Computed values

Compound & Symmetry & Method & Result \\
\hline
Co3CrSe4 & P-43m & DFT (r2SCAN) & nearest-neighbour Co–Se distance 2.40 Å; nearest-neighbour Cr–Se distance 2.42 Å \\
ZrNb$_4$S$_8$ & P6$_3$/mmc & DFT (r2SCAN) & nearest-neighbour Nb–S distance 2.46 Å; nearest-neighbour Zr–S distance 2.56 Å \\